| Crystal | Space group | Case | Method | Remark | Formation energy [eV] |
|---|---|---|---|---|---|
| LaTlSe2 | R-3m | neutral La vacancy, 28-atom cell, from the pure elements | r²SCAN | - | 8.62 |
| CrIr5 | Amm2 | neutral Ir vacancy (site 2 of 5), 36-atom cell, Cr-rich | PBEsol | - | 1.86 |
| Hf5Ru6Sn | Immm, No. 71 | B_{i}^{0} defect, 24-atom supercell, elemental reference states | HSE06 | doubtful: it includes the strain energy of another functional's geometry | 2.12 |
| HfZrCS | R3m | neutral C vacancy, 28-atom cell, from the pure elements | PET-MAD-S 1.6 (machine-learned potential) | - | 2.80 |
| Hf4AuZnC2 | P-6m2, No. 187 | V_{Zn}^{0} defect, 32-atom supercell, elemental reference states | HSE06 | doubtful: it includes the strain energy of another functional's geometry | 1.92 |
| Zn6S5Se | C222, No. 21 | V_{S}^{0} defect (site 3 of 3), 24-atom supercell, elemental reference states | r²SCAN+D4+SOC | doubtful: it includes the strain energy of another functional's geometry | 4.33 |
| Ti5GeSi2 | Fmmm, No. 69 | Ge_{Ti}^{0} defect (14-fold site), 32-atom supercell, elemental reference states | r²SCAN+SOC | doubtful: it includes the strain energy of another functional's geometry | 1.97 |
| Zr6AuBi2 | P31m, No. 157 | H_{i}^{0} defect, 27-atom supercell, elemental reference states | SG4 | doubtful: it includes the strain energy of another functional's geometry | -0.68 |